Crystal  Symmetry  Case  Method  V/N [A^3/atom]
ordered Mn₃In₀.₅Ga₀.₅C  Fm3̄m  -  r2SCAN  13.0
TaIr2Cu  I4/mmm  -0.8% biaxial strain in the (001) plane  PBEsol  14.2
LaNi  R3̄m  -  PET-OMat-S (machine-learned potential)  26.2
CuHgAs  P63mc  -  SOGGA  20.8